Nb2Ti2CN3 [I4/mmm] was studied in MACE-MPA-0 (machine-learned potential), where its V/N equals 10.3 Å^3/atom.